gaseous SiF2(OSiMe3), name: difluoro(trimethylsiloxo)silicon; binary-encounter-Bethe (BEB) theory on G0W0 levels//ωB97X-D3(BJ) (remark: this method missed its lab check); maximum total ionisation cross section by electron impact: 18.4 Å²